Simulation summary

With rev-vdW-DF2, we obtain for the band of the Hf-O stretch of OH bonded to Hf (one mode per cell) at the reacting site after the step O-Hf(C5H5)(NMe2)(OH)* + H2O → O-Hf(C5H5)(OH)2* + HNMe2 (earlier: HfCp(NMe2)3 binds at O-H and loses NMe2 as HNMe2, then H2O replaces the grafted group's NMe2 with OH, releasing HNMe2) on SiO₂(101) (α-cristobalite, 4.9 single silanols/nm²) (1.6 nm² cell) (remark: not checked against measurements; the product may have lower forms; less sure, as it couples to atoms that were held) an infrared intensity I⊥ (per cell, field perpendicular to the surface plane) of 0.1 km/mol.
With r2SCAN+rVV10, we obtain for the band of the Ru-C stretch of CH bonded to two C and Ru (mixed with the skeletal bend at CH bonded to two C and Ru; one mode per cell) at the reacting site after the step Ru(chd)(CO)3 → Ru(chd)(CO)2* + CO (chd = 1,3-cyclohexadiene) on β-Si3N4(0001) with 6.0 NH2 and 6.0 NH per nm² (1.5 nm² cell) (remark: not checked against measurements; the product may have lower forms) an infrared intensity I⊥ (per cell, field perpendicular to the surface plane) of 0.3 km/mol.
Calculations on the band of the symmetric C-H stretch of CH3 bonded to C (3 modes per cell) at the reacting site before the step O-SiH2(NHtBu)* + H2O → O-SiH2(OH)* + tBuNH2 (earlier: SiH2(NHtBu)2 binds at O-H and loses NHtBu as tBuNH2) on OH-terminated amorphous InGaZnO₄ (6.9 OH nm⁻²) (1.2 nm² cell) with rev-vdW-DF2 (remark: not checked against measurements; one small patch, and a learned potential made the glass) yield an infrared intensity I⊥ (per cell, field perpendicular to the surface plane) of 9.2 km/mol.
Calculations on the band of the antisymmetric C-H stretch of CH3 bonded to N (2 modes per cell) at the reacting site before the step NMe2* + H* → HNMe2 (earlier: HNMe2 dissociates at a bond to H) on pristine Mo(110) slab (1.1 nm² cell) with GGA-PBEsol (remark: not checked against measurements) yield an infrared intensity I⊥ (per cell, field perpendicular to the surface plane) of 1.1 km/mol.
Calculations on the band of the symmetric B-H stretch of BH2 bonded to B (one mode per cell) at the reacting site after the step Si-H* + B2H6 → Si-B2H5* + H2 on Si(100)-(2×1), with one H on each dimer atom (1.2 nm² cell) with GGA-PBEsol (remark: not checked against measurements; the product may have lower forms) yield an infrared intensity I⊥ (per cell, field perpendicular to the surface plane) of 0.4 km/mol.
Calculations on the band of the O-H stretch of hydrogen-bonded OH bonded to two Hf (the lower in wavenumber of 2 such; one mode per cell) at the reacting site after the step O-H* + Si(nPr)Cl3 → O-Si(nPr)Cl2* + HCl on hydroxylated m-HfO₂(1̄11) (2.3 terminal OH and 2.3 μ-OH per nm²) (1.3 nm² cell) with rev-vdW-DF2 (remark: not checked against measurements; the product may have lower forms) yield an infrared intensity I⊥ (per cell, field perpendicular to the surface plane) of 17 km/mol.
Calculations on the band of the bend of OH bonded to three Al (mixed with the antisymmetric Al-O stretch of OH bonded to three Al; the lower in wavenumber of 2 such; 7 modes per cell) on chlorinated α-Al2O3(0001), with 5.1 terminal Cl and 5.1 bridging OH per nm² (1.4 nm² cell) with rev-vdW-DF2 (remark: not checked against measurements; less sure, as it couples to atoms that were held) yield an infrared intensity I⊥ (per cell, field perpendicular to the surface plane) of 230 km/mol.